Simulation summary

According to r2SCAN meta-GGA, LuZn3N3 in P63/mmc has a lattice thermal conductivity in its best direction at 300 K by the Boltzmann equation in r2SCAN of 7.53 W/(m K).